Computed values

crystal & symmetry & functional & result \\
\hline
Ga$_{2}$RhHf & Cmcm & r2SCAN meta-GGA & distance between the nearest rhodium and gallium atoms 2.51 Å; distance between the nearest hafnium and rhodium atoms 2.74 Å \\
AuIr$_{2}$B$_{2}$ & I4/mmm & r2SCAN meta-GGA & Ir 5d contribution to N(E$_{F}$) in states per eV per Ir atom 0.35; Au 5d contribution to N(E$_{F}$) in states per eV per Au atom 0.12; B 2p contribution to N(E$_{F}$) in states per eV per B atom 0.11 \\